DFT results

* Sr7Ag3 (P63mc): r2SCAN meta-GGA density 3.82 g/cm³, cohesive energy 2.29 eV/atom
* H₅La₂ (I4₁/amd): r2SCAN+rVV10, from the Fermi surface mean plasma frequency 2.40 eV
* NaOs2O5Cl2 (I4/mmm): r2SCAN meta-GGA largest atomic moment 0.64 μB, magnetisation 0.00 T, size of the spin polarisation at Fermi level 0.0 %, lead of parallel spins over the best other order -51 meV per magnetic atom
* LaY (Fd3̄m): PBEsol with the coupling to phonons Sommerfeld coefficient γ 15.89 mJ/(mol K²)
* OsSbS (P21/c): r2SCAN, averaged at 300 K mean hole mass 0.92 mₑ
* CaN₂NaNi₂ (P4̄m2): r2SCAN meta-GGA volume 14 Å³ per atom
* dolomite-type B₂BaO₆Ti: GLLB-SC computed excess of the least direct gap over the band gap in GLLB-SC 0.00 eV
* Mg2SbN3 (C2/c): r2SCAN meta-GGA volume 11 Å³ per atom
* H₄Na₂O₅Zr₃ (R3m): r2SCAN, of the electrons alone, at long wavelengths birefringence 0.086, refractive index 2.099
* BaMg₂P₂ (P3̄m1): r2SCAN meta-GGA computed Kane energy of the transition across the least direct gap 2.55 eV
* Br₂Cl₂S (Pmmn): the Bethe-Salpeter equation (on r2SCAN's bands) binding energy of the lowest singlet exciton by the Bethe-Salpeter equation 0.520 eV, height of the first bright exciton above the lowest singlet 6 meV, total oscillator strength of the first bright exciton 8.34 per nm³, best-polarised oscillator strength of the first bright exciton 25.0 per nm³
* Ir₃La₂Pt (R3̄m): r2SCAN meta-GGA density 15.12 g/cm³, cohesive energy 6.69 eV/atom, states at Fermi level 0.627 per eV per atom